According to r²SCAN+rVV10, substitutional Au on the Ag site (site 2 of 5) in Ag$_{5}$CuSn$_{2}$ [Fmm2] (sublattice concentration 1/20) has a density of states within about 0.4 eV of the Fermi level of 0.263 states/eV per atom. At the DFT-LDA level, CuS$_{2}$ [Pa$\bar{3}$] shows a density of states within about 0.4 eV of the Fermi level of 0.482 states/eV per atom.